First-principles data

We ran optPBE-vdW on TiMnV4Mo2 (space group Pmmn, #59) (biaxially strained by -2.4% in the (001) plane) and found that its density of states within about 0.4 eV of the Fermi level is 1.088 states/eV per atom.

When Cd3N2 (space group C2/m, #12) (in the unit cell of Ca3N2) is calculated with DFT-PBEsol, the density of states within about 0.4 eV of the Fermi level is 0.201 states/eV per atom.

We ran DFT-PBEsol on CoAu2SnIn (space group P3m1, #156) (spin polarization neglected) and found that its density of states within about 0.4 eV of the Fermi level is 0.769 states/eV per atom and its energy relative to the ferromagnetic start is 9.94 meV per Co atom.

When In2B4PSb5 (space group P3m1, #156) (+1.5% biaxial strain in (0001), no Poisson relaxation) is calculated with DFT-PBEsol, the density of states within about 0.4 eV of the Fermi level is 0.344 states/eV per atom.

We ran MS1 on ordered Sn0.5Ge0.5C2 (space group P-3m1, #164) and found that its density of states within about 0.4 eV of the Fermi level is 0.143 states/eV per atom.

When FePdPt2Ni4 (space group P-4m2, #115) is calculated with DFT-r2SCAN, the density of states within about 0.4 eV of the Fermi level is 0.828 states/eV per atom, the spin polarisation near the Fermi level is -65.95 % and the largest spin moment on one atom is 3.222 μB.

When Sr3MnN3 (space group P63/m, #176) (biaxially strained by -0.5% in the (0001) plane) is calculated with DFT-r2SCAN, the density of states within about 0.4 eV of the Fermi level is 0.409 states/eV per atom, the largest spin moment on one atom is 1.411 μB, the energy relative to the unstrained cell is 0.423 meV/atom and the mean in-plane stress, positive in tension is -0.378 GPa.

When Ca7Bi3O2 (space group I4/mmm, #139) (biaxially strained by +0.8% in the (001) plane) is calculated with r2SCAN+D3(BJ), the density of states within about 0.4 eV of the Fermi level is 0.405 states/eV per atom, the energy relative to the unstrained cell is 0.768 meV/atom and the mean in-plane stress, positive in tension is 0.585 GPa.

We ran DFT-PBEsol on MnPtS2 (space group R-3m, #166) (ferromagnetic (0001) planes stacked antiferromagnetically) and found that its density of states within about 0.4 eV of the Fermi level is 0.550 states/eV per atom, its largest spin moment on one atom is 1.848 μB and its energy relative to the ferromagnetic start is 20.39 meV per Mn atom.

When Ti2Ta2CoAl7 (space group Imm2, #44) (biaxially strained by -1.5% in the (001) plane) is calculated with DFT-PBEsol, the density of states within about 0.4 eV of the Fermi level is 0.588 states/eV per atom, the spin polarisation near the Fermi level is -1.80 %, the largest spin moment on one atom is 0.415 μB, the energy relative to the unstrained cell is 5.517 meV/atom and the mean in-plane stress, positive in tension is -3.934 GPa.

We ran DFT-r2SCAN on Zn3CdHfO6 (space group R3m, #160) and found that its density of states within about 0.4 eV of the Fermi level is 0.262 states/eV per atom.

We ran DFT-HSE06 on MgY2Ag (space group P4mm, #99) and found that its density of states within about 0.4 eV of the Fermi level is 0.826 states/eV per atom.

When MnGa2PO8 (space group Cmmm, #65) is calculated with DFT-PBEsol, the density of states within about 0.4 eV of the Fermi level is 0.318 states/eV per atom, the spin polarisation near the Fermi level is 60.35 %, the shear modulus (Hill average) is 116.3 GPa, the Young's modulus (Hill average) is 294.6 GPa, the largest spin moment on one atom is 2.071 μB and the Poisson's ratio (Hill average) is 0.267.

We ran optB88-vdW on ZrMn2Zn3 (space group P4/mmm) and found that its density of states within about 0.4 eV of the Fermi level is 0.685 states/eV per atom and its largest spin moment on one atom is 3.192 μB.

We ran DFT-PBEsol on Fe3PdPtNi7 (space group Pmmm, #47) and found that its density of states within about 0.4 eV of the Fermi level is 0.922 states/eV per atom, its spin polarisation near the Fermi level is -59.40 %, its shear modulus (Hill average) is 103.6 GPa, its Young's modulus (Hill average) is 269.1 GPa, its largest spin moment on one atom is 3.001 μB and its Poisson's ratio (Hill average) is 0.299.

When Mn2HfZr2S8 (space group C2/m) is calculated with DFT (LDA), the density of states within about 0.4 eV of the Fermi level is 0.312 states/eV per atom, the spin polarisation near the Fermi level is -3.80 % and the largest spin moment on one atom is 3.915 μB.